Formula  Symmetry  Theory  Result
H1 Se1 Ta1  P-3m1  r2SCAN+rVV10  electronic density of states N(EF) with SO coupling 0.16 per eV per atom
intermetallic Fe5Pd6Au  Immm  r2SCAN  electronic density of states N(EF) with SO coupling 0.58 per eV per atom
Pt2PdSb (platinum palladium antimonide)  P4/mmm  r2SCAN  electronic density of states N(EF) with SO coupling 0.87 per eV per atom
Sr6Au2S (strontium gold sulfide)  Pnnm  r2SCAN  electronic density of states N(EF) with SO coupling 0.52 per eV per atom
intermetallic TaCo5Ga4  P4/mmm  r2SCAN  electronic density of states N(EF) with SO coupling 0.33 per eV per atom
intermetallic Pd2Pt3Cu3  C2/m  r2SCAN  electronic density of states N(EF) with SO coupling 0.84 per eV per atom
intermetallic YMgPdAu  F-43m  r2SCAN  electronic density of states N(EF) with SO coupling 0.51 per eV per atom
intermetallic Ba6RhPtAu  P-31c  r2SCAN  electronic density of states N(EF) with SO coupling 0.56 per eV per atom
intermetallic Y3Mg2Sn  P-3m1  r2SCAN  electronic density of states N(EF) with SO coupling 0.56 per eV per atom
EuYbInS4 (europium ytterbium indium sulfide)  Pnma  r2SCAN+rVV10  electronic density of states N(EF) with SO coupling 1.24 per eV per atom
LaGeSb  Cmcm  r2SCAN+rVV10  electronic density of states N(EF) with SO coupling 0.29 per eV per atom
NiPdPt2  R3m  r2SCAN  electronic density of states N(EF) with SO coupling 0.61 per eV per atom
intermetallic NiIrCu2  P4mm  r2SCAN  electronic density of states N(EF) with SO coupling 0.61 per eV per atom; cohesive energy per atom with spin-orbit coupling (SOC) 4.62 eV atom⁻¹
intermetallic TaW2Fe9  R-3m  r2SCAN  electronic density of states N(EF) with SO coupling 0.82 per eV per atom; cohesive energy per atom with spin-orbit coupling (SOC) 5.17 eV atom⁻¹
intermetallic Hf3Pt2CuZn3  P-62m  r2SCAN  electronic density of states N(EF) with SO coupling 0.61 per eV per atom; cohesive energy per atom with spin-orbit coupling (SOC) 4.77 eV atom⁻¹
CaAuSi (calcium gold silicide)  Imm2  r2SCAN  electronic density of states N(EF) with SO coupling 0.29 per eV per atom
intermetallic Y2RuIr3Ga4  P-4m2  r2SCAN  electronic density of states N(EF) with SO coupling 0.46 per eV per atom
CsNa4Au3F12 (cesium sodium gold fluoride)  Im-3  r2SCAN  electronic density of states N(EF) with SO coupling 0.76 per eV per atom
La5Ga2Te2  Cmce  r2SCAN+rVV10  electronic density of states N(EF) with SO coupling 0.57 per eV per atom
Au4 Ba2 Ge1 Sb3  P-4m2  r2SCAN+rVV10  electronic density of states N(EF) with SO coupling 0.33 per eV per atom
intermetallic Sr2LaAu  P4mm  r2SCAN  electronic density of states N(EF) with SO coupling 0.65 per eV per atom
HfPdSi (hafnium palladium silicide)  Pnma  r2SCAN  electronic density of states N(EF) with SO coupling 0.06 per eV per atom
Ba16Pt3Ag5  Cm  r2SCAN  electronic density of states N(EF) with SO coupling 0.66 per eV per atom
intermetallic PtCuZn2  P4/mmm  r2SCAN  electronic density of states N(EF) with SO coupling 0.34 per eV per atom; cohesive energy per atom with spin-orbit coupling (SOC) 3.37 eV atom⁻¹